First-principles data

Calculations on the reaction Zn* + 2 F* + SiCl4(g) → Zn vacancy + ZnFCl(g) + SiFCl3(g) at a top Zn atom (originally bonded to 5 F) on ZnF2(110) (in-plane supercell area: 1.65 nm2) with rev-vdW-DF2//r²SCAN+rVV10 (remark: r2SCAN+rVV10 missed its lab check on which materials etch) yield a ΔE_overall per atom removed of 2.00 eV. With rev-vdW-DF2, we obtain for NO adsorbed on the Ir(211) surface a d_min(N–Ir), adsorbate N to surface Ir of 1.77 Å and an adsorbate N–O bond length of 1.17 Å. With r²SCAN on r²SCAN+rVV10 geometries, we obtain for a surface O atom (bonded to 3 Ti; 0.1 Å below the adsorbate-free surface's top heavy atom) beside reacted NH2 (turned into NH3 (with H from the slab, with no bond to the surface)) on TiN(111) with a complete O monolayer at the would-be N positions and 1/3 ML of H bound to O (adsorption density 1.08 nm⁻²) (remark: an idealized termination; other products may be lower) a Bader effective charge of oxygen in the ground state of -1.19 e and an O Bader charge (core-hole state, incl. hole charge) of -0.79 e. With r²SCAN+rVV10, we obtain for the reaction AsH3(g) + Cl* → AsH2* + HCl(g) (exchange with a surface group; the two bonds swap partners) at a surface Ge atom next to Ge on Si(001)-(2×1)-Cl surface (2.36 nm² simulation cell) a zero-point vibrational contribution to the activation energy out of the adsorbed precursor state of -0.02 eV, a ZPE contribution to the saddle-point energy relative to the separated reactants of -0.01 eV, a ΔE_ZPE of adsorption, prior to reaction of 0.01 eV and a zero-point energy correction to the reaction energy from the separated reactants to the separated products of 0.00 eV. With rev-vdW-DF2, we obtain for MoO2Br2 adsorbed on Mo(110) already carrying 10.7 O adatoms per square nanometre (periodic surface cell of 1.12 square nanometres) (remark: the layer rearranges into a higher form than its reference, and a lower one may exist; it may split as it lands; the layer has a lower arrangement that the search missed) a sum of net atomic Bader charges over the adsorbate of -1.41 e, a change in surface work function after adsorption of 0.13 eV and an upper end of the adsorbate's harmonic vibrational spectrum of 560 cm-1. With r²SCAN, we obtain for interstitial F at the Al3Sc(111)/Ru(0001) coincidence interface (1 solute per 0.87 nm², 3:13 surface unit cell match, twist angle 16.1°, Ru strain 2.7% and 2.7%) (remark: this method missed its lab check; an idealized interface, with no sites tried inside the Ru; the conductor would break within itself first) a ΔW_sep per solute atom (Rice-Wang), solute on the Al3Sc fracture surface, negative for embrittlement of -1.68 eV and a solute effect on work of separation, ΔW_sep per unit area, solute on the Al3Sc cleavage surface of -0.31 J m-2. With ωB97M-V/C-PCM//B3LYP-D4, we obtain for the oxidation of the Si–H bond in the silicon cluster model SiH(SiH3)2–H by ClO⁻ in aqueous solution (microsolvated by 3 additional H2O, c(etchant) = 1 mol/L, oxidation in multiple steps) (remark: this method missed its lab check) a relative Gibbs energy of the pre-reactive complex (25 °C, separated reactants as zero) of 36.7 kJ mol⁻¹, a ΔG_TS1 relative to the sum of the isolated reactants (Si–O bond making, T = 25 °C) of 47.1 kJ mol⁻¹, a Gibbs free energy of the intermediate (adduct) relative to the separated reactants at 25 °C of 44.4 kJ mol⁻¹, a Gibbs energy of the second transition state relative to the separated reactants (H-O forms, Si-H breaks and O-Cl breaks, 25 °C) of 93.4 kJ/mol and a product-complex free energy at 25 °C, referenced to the free reactants of -365.2 kJ mol⁻¹. With B2GP-PLYP-D3(BJ)//ωB97X-D3(BJ), we obtain for the gas-phase ion-pair formation e⁻ + MoCp → Mo⁺ + Cp⁻ + e⁻ (remark: not checked against measurements) a thermodynamic threshold (T = 0 K) of 7.62 eV. Calculations on an O atom (bonded to 4 Zn; 3.05 Å from the defect) at an O vacancy holding two H (charge 0; as two H on metals; the missing O was bonded to 4 In; nearest metals In at 2.3 Å, In at 2.6 Å, In at 2.6 Å, In at 2.8 Å and Zn at 3.0 Å) in amorphous In-Zn oxide (In:Zn = 1:2) with r²SCAN (remark: not checked against measurements; a learned potential made the glass; with the core hole its sign may differ) yield an initial-state contribution to the O 1s binding energy shift from the average over O atoms in the defect-free film of -0.15 eV and an initial-state O 1s core-level binding energy shift relative to the same atom in the defect-free structure of -0.33 eV. Calculations on an O atom (neighbours Zn at 1.89 Å (which has 4 O), In at 2.05 Å (5 O), In at 2.07 Å (6 O)) in amorphous In-Ga-Zn oxide (In:Ga:Zn = 2:2:1) (defect-free, quenched sample 2, 1 eV broadening, energy scale calibrated to ZnO's measured peak) with r²SCAN with half a core hole (remark: not checked against measurements; a learned potential made the glass) yield an absolute height of the 1st of 4 peaks in the oxygen K-edge absorption spectrum of 0.58 Mb, an O K-edge XAS intensity at the top of peak 2 of 4 (as a cross section) of 0.95 Mb, a σ_abs at the 3rd of 4 O K-edge peaks of 0.95 Mb and an oxygen K-edge X-ray absorption cross section at peak 4 of 4 of 0.70 Mb. With HSE06+D3(BJ)//r²SCAN+rVV10, we obtain for Sb4 cluster on defective freestanding 1L-MoS2, with 1 of every 16 top-face S atoms missing (lowest-energy structure found, unreacted with the surface) (remark: the same calculation in r2SCAN+rVV10 missed its lab check) an Eb/n relative to isolated gas-phase atoms (positive = bound) of 2.97 eV. Calculations on a substitutional nitrogen impurity (N_O) in amorphous In-Ga-Zn-O of composition In:Ga:Zn = 4:2:3 (O site originally coordinated by Zn (2.08 Å) and three In (2.11, 2.18, 2.21 Å), EF at the CBM, referenced to ½N2 and ½O2) with r²SCAN (remark: a learned potential made the glass; not checked against measurements, and a related check on crystals missed; one site in one model) yield a defect formation energy, q = +1 of 5.69 eV and a defect formation energy, q = -1 of 4.53 eV. With harmonic transition-state theory on r²SCAN+rVV10//rev-vdW-DF2, we obtain for the dissociation of adsorbed CHNH into adsorbed CNH and H on the Al/Co-terminated CoAl(110) surface (remark: the same calculation in rev-vdW-DF2 missed its lab check on barriers; the slab's lower magnetic state isn't used) a decadic logarithm of the forward rate coefficient in s⁻¹ at 200 °C of 3.4, a decadic logarithm of the forward rate coefficient in s⁻¹ at 300 °C of 5.1, a decadic logarithm of the forward rate coefficient in s⁻¹ at 400 °C of 6.4 and a common logarithm of the rate constant of the back reaction in s⁻¹ per site, at 300 °C and unit coverages of 1.8. Calculations on the gas-phase reaction HfCl4 + Si(O)(OSiH3)2 → Hf(OSiCl(OSiH3)2)Cl3 (second reactant: a molecular model of a silanone, which is an Si=O; surface modeled: silica) with ωB97X-D3(BJ) yield an interatomic distance of the former Hf–Cl bond in the product of 4.90 Å, a residual Hf···Cl Mayer bond order in the product after cleavage of that bond of 0.00, a product Hf-O bond length (bond formed by the reaction) of 1.92 Å, a MBO(Hf–O) for the new bond in the product of 1.07, a product Si-Cl bond length (bond formed by the reaction) of 2.02 Å and a MBO(Si–Cl) for the new bond in the product of 1.26. Calculations on the reaction [C6H5N]H* + HfCl4 → [C6H5N]HfCl3* + HCl at a full inhibitor layer of aniline (bound by aniline → C6H6N* + H*; 1.4 per nm²) on dried amorphous SiO2, with strained, exposed Si and 1.4 free OH per nm² (1.45 nm² cell) with optB88-vdW//r²SCAN+rVV10 (remark: not checked against measurements; one patch of a glass that a learned potential made; the slab has a lower form) yield a net reaction energy with reactants and products at infinite separation of 0.19 eV. Calculations on arsenic at an interstitial site (As_i) in α-Al2O3 (space group R-3c) with G₀W₀@r²SCAN + r²SCAN relaxation energies (remark: a lower state may be missing; the guest may have taken a host atom's site; an unsure finite-size correction; the host's gap may be too narrow; not converged with the cell's size; not checked against measurements) yield a (5+/3+) defect level above the top of the valence band of 2.53 eV. With HSE06 on r²SCAN geometries, we obtain for an O atom (bonded to 2 In, 1 Ga and 1 Zn; 2.96 Å from the defect) at an O vacancy holding one H (charge -1; as H on metal; the missing O was bonded to 2 Ga and 1 Zn; nearest metals Zn at 1.5 Å, Ga at 1.7 Å, Ga at 2.1 Å, In at 3.3 Å and In at 3.8 Å) in a-InGaZnO4 at a low density of 5.24 g/cm³ (remark: such values missed their lab check; a learned potential made the glass; metals trap two of the electrons, and in HSE06 such forms are almost never as stable as charge +1) a ¹⁷O quadrupolar coupling constant C_Q of 1.63 MHz. Calculations on initially bare wurtzite ZnO(10-10), after replacing 3.0 O per nm² by S (1.34 nm² cell) with r²SCAN+rVV10 yield a number of back bonds broken in the simulation cell of 0.0. With r²SCAN+rVV10, we obtain for O on Te's site in free-standing monolayer GaTe an equilibrium charge state at midgap of 0.00 e. With ωB97M-V//ωB97X-D3(BJ), we obtain for the gas-phase dissociation ZnH(OtBu)⁻ → Zn(OtBu) + H⁻ (remark: not checked against measurements; the ion is at best metastable) an E_diss at 0 K of 2.61 eV. Calculations on B–N bond cleavage in adsorbed BN on Rh(111), leaving B* and N* with harmonic transition-state theory on r²SCAN+rVV10//rev-vdW-DF2 (remark: the same calculation in rev-vdW-DF2 missed its lab check on barriers; the slab's lower magnetic state isn't used) yield a decadic logarithm of the forward rate coefficient in s⁻¹ at 200 °C of 0.6, a decadic logarithm of the forward rate coefficient in s⁻¹ at 300 °C of 2.7, a decadic logarithm of the forward rate coefficient in s⁻¹ at 400 °C of 4.2 and a common logarithm of the rate constant of the back reaction in s⁻¹ per site, at 300 °C and unit coverages of -0.1. With r²SCAN-D4//ωB97X-D3(BJ), we obtain for the gas-phase dissociative ionization e⁻ + AlMe(NEtMe) → Al(NEtMe)⁺ + CH3 + 2 e⁻ (remark: not checked against measurements) a thermodynamic threshold (T = 0 K) of 9.37 eV. Calculations on the cyclic surface species cyclo[C(CH2)CHCHCHCH] on the mixed aluminum/scandium-terminated Al3Sc(111) face with optB88-vdW//rev-vdW-DF2 (remark: the same calculation in rev-vdW-DF2 missed its lab check on binding energies) yield a harmonic free energy of adsorption at 10 Pa and 200 °C of -1.07 eV, a harmonic free energy of adsorption at 10 Pa and 300 °C of -0.79 eV and a harmonic free energy of adsorption at 10 Pa and 400 °C of -0.51 eV. Calculations on the hydrogen-barium pair (H_i–Ba_Hf) in monoclinic HfO2 (space group P21/c) (charge -3, C1 symmetry, local vibrational mode: the highest of 3) with r²SCAN (remark: may depend on the cell's size and k-points) yield a deuterium isotopic shift Δν in the harmonic approximation (D substituted for the defect H) of -374.6 cm-1 and a harmonic isotopic frequency ratio ω_H/ωD (D substituted for the H atom of the defect) of 1.390. With CCSD(T)//PBE0-D3(BJ), we obtain for the gas-phase reaction LaFCl2 → LaCl2 + F (remark: not checked against measurements) a bond dissociation enthalpy at 298 K of 654.5 kJ mol⁻¹. With LAK on r²SCAN geometries, we obtain for an In atom (bonded to 5 O; to 6 O without the defect; 2.35 Å from the defect) at an O vacancy holding two H (charge +2; as one H on metal and a hydroxyl; the missing O was bonded to 3 In and 1 Ga; nearest metals Ga at 1.8 Å, In at 2.3 Å, In at 2.3 Å, In at 2.3 Å and In at 3.5 Å) in In-Ga-Zn oxide (amorphous, 5:1:3 metal atomic ratio) (remark: such values missed their lab check, which had only other elements; a learned potential made the glass) a C_Q(¹¹⁵In) of 151 MHz. Calculations on an O atom (bonded to 2 In and 1 Ga; 3.92 Å from the defect) at an O vacancy holding one H (charge +1; as H on metal; the missing O was bonded to 1 In and 2 Ga; nearest metals Ga at 1.7 Å, Ga at 1.9 Å, In at 2.2 Å, Ga at 3.4 Å and In at 3.4 Å) in amorphous In-Ga-Zn oxide (In:Ga:Zn = 1:4:1) with r²SCAN (remark: such values missed their lab check; a learned potential made the glass) yield a ¹⁷O quadrupolar coupling constant C_Q of 4.48 MHz and an EFG asymmetry parameter η of 0.76. Calculations on the surface reaction H2(ads) → 2 H(ads) on Si-terminated PtSi(011) (lattice constants b < a < c) with rev-vdW-DF2 yield a breaking H–H bond length in the transition state of 0.98 Å, a ν‡ (magnitude of the imaginary frequency, fixed slab) of 876 cm-1, a q_Bader(ads) at the TS of -0.27 e and a ZPVE correction to the forward barrier height of -0.02 eV. Calculations on an O atom (neighbours Ga at 1.89 Å (which has 4 O), Zn at 1.95 Å (4 O), Ga at 1.95 Å (5 O); 2.87 Å from the defect) at an O vacancy (charge +2; the missing O was bonded to 1 In, 1 Ga and 2 Zn; nearest metals Zn at 2.6 Å, Zn at 2.9 Å, Ga at 3.1 Å, In at 3.1 Å and In at 3.4 Å) in In-Ga-Zn oxide (amorphous, 3:1:2 metal atomic ratio) with HSE06 ΔSCF on r²SCAN geometries (remark: not checked against measurements; a learned potential made the glass; includes a lasting rearrangement of the glass; without the cell's charged background, about 0.2 eV higher per unit of positive charge) yield an O 1s core-level binding energy shift relative to the O average in the defect-free film of 0.05 eV. Calculations on gaseous Al(SiH3)Cl2 (name: dichloro(silyl)aluminium) with PBE0-D3(BJ)//ωB97X-D3(BJ) (remark: not checked against measurements) yield a vertical ionisation energy (VIE) of 10.23 eV, an AIE of 9.36 eV, an electron affinity (vertical) of 0.42 eV, an EA_adiab of 1.31 eV and a vertical detachment energy of the anion of 2.25 eV. Calculations on the aqueous cleavage of the Nb-O bond of NbO(OH)2-ONbO(OH)2 (a cluster model of Nb2O5) by HF (3 further explicit waters, etchant at 1 mol/L, a path on which the metal first binds the new group) with r²SCAN-D4/SMD//B3LYP-D4 (remark: this method missed its lab check; no saddle was found, so a constrained structure stands in for it; includes the metal's uptake of water; the metal may hold too few waters; forms with a further bridge, which can be much lower, were left out) yield a free energy of the second transition state (Nb–O bond breaking) relative to the isolated reactants at 25 °C of -10.2 kJ mol⁻¹. With ωB97X-D3(BJ), we obtain for gaseous SrI⁺ (singlet, cation of: strontium monoiodide) a r(Sr-I) of 2.753 Å.